Cs2Pb2Cl3Br3 in P-4m2
functional: PBEsol
mass per unit volume: 4.472 g/cc
average nearest-neighbor distance: 3.089 Å
lattice constant a: 5.754 Å
lattice parameter c: 11.51 Å

ZnSnCd2O4 in I4mm
functional: rev-vdW-DF2
mass per unit volume: 6.340 g/cc
average nearest-neighbor distance: 2.195 Å
lattice constant a: 4.110 Å
lattice parameter c: 14.67 Å
mean distance between the cadmium site and the 4 closest atoms: 2.235 Å

carbon (C) in R-3
functional: r²SCAN
mass per unit volume: 3.546 g/cc
average nearest-neighbor distance: 1.487 Å
lattice constant a: 6.348 Å
lattice parameter c: 3.868 Å
d_min(C–any atom): 1.473 Å
experiment: C (lonsdaleite (hexagonal diamond), P63/mmc): density = 3.51 g/cm³ (calculated density)

PbGe in R-3m
functional: PBE
mass per unit volume: 7.700 g/cc
average nearest-neighbor distance: 2.658 Å
lattice constant a: 3.803 Å
lattice parameter c: 28.91 Å
mean distance between the lead site and the 4 closest atoms: 3.404 Å